First-principles data

| Formula | Space group | Case | Method | Mean distance to the nearest neighbour [Å] | Distance between the film's outermost nuclei [Å] | Shortest distance between two atoms [Å] |
|---|---|---|---|---|---|---|
| tetragonal Zr2Ni2In | P4/mbm, No. 127 | (1 0 0) surface plane, 3.6-Å-thick slab | DFT-PBE | 2.564 | 1.973 | 2.514 |
| hexagonal LiMg7 | P-6m2, No. 187 | (11-20) surface plane, 6.3-Å-thick slab | DFT-PBEsol | 3.058 | 4.982 | 2.976 |